| Formula | Space group | Case | Functional | Remark | Result | experimental value |
|---|---|---|---|---|---|---|
| Mo16Ni31In | Fmm2 | no spin | r2SCAN meta-GGA | - | formation energy from the elements 0.0 eV per atom | - |
| vanadium ditelluride | C2/m | (001) face | r2SCAN+rVV10 | - | surface energy γ 0.2 J m⁻² | - |
| Ge₂Ni₃Sr | P6₃/mmc | (0001) face, no spin | r2SCAN meta-GGA | - | vacuum work function 2.5 eV | - |
| ZnBeSi2N4 | I-4 | interstitial Mg | the study of a defect (r2SCAN, against HSE06's band edges) | - | defect formation energy at mid-gap under the most favorable growth conditions 5.87 eV; midgap interstitial formation energy E_form relative to the elemental phase 4.26 eV | - |
| MgOSc₂ | R-3m | - | DFT (PBEsol) | - | bulk modulus B 81 GPa | - |
| MnCo2Ga3 | P4/mmm | (111) surface | r2SCAN meta-GGA | - | surface energy γ 1.6 J m⁻² | - |
| Co₂Fe₇ | P-3m1 | - | rev-vdW-DF2 | - | theoretical band gap 0.0 eV | - |
| barium zincate | P3₁21 | - | r2SCAN meta-GGA | - | modulus of rigidity 36 GPa; Young's modulus of elasticity 97 GPa | - |
| GdPd | Cmcm | - | r2SCAN meta-GGA | - | formation energy from the elements -0.8 eV per atom | formation enthalpy -165 kJ/mol (298 K, high temperature calorimetry) |
| Ce₂MgSi₂ | P4/mbm | - | r2SCAN meta-GGA | - | formation energy from the elements -0.7 eV per atom | - |
| BRh₃Sb | P6₃/m | - | r2SCAN meta-GGA | - | net spin moment 0.0 μB per atom | - |
| CdHg₂Te₃ | Cc | interstitial Cd | a hydrogen-like model (on r2SCAN+rVV10's band mass) | a hydrogen-like estimate | donor depth below E_c 0.00 eV; depth of the defect's deepest level from the nearer band edge 0.01 eV | - |
| Tl3Ca4O9 | C2/m | - | r2SCAN+rVV10 | - | formation energy from the elements -2.0 eV per atom | - |
| Fe₃GeNi₁₂ | Im-3m | - | r2SCAN meta-GGA | - | maximum magnetic moment on an individual atom 3.20 μ_B; magnetization 1.14 T; magnitude of the spin polarisation of the Fermi-level density of states 52 %; energy change from FM to the most stable non-FM ordering 55 meV per magnetic atom | - |
| NaSc4S5 | Immm | - | r2SCAN meta-GGA | - | crystal density 3.30 g/cc; formation energy with respect to competing phases 19 meV per atom; cohesive energy of the solid 5.26 eV per atom; density of states at the Fermi energy 0.38 per eV per atom | - |
| CuPZr₄ | P4/mcc | (332) face | r2SCAN meta-GGA | - | surface energy γ 1.8 J m⁻² | - |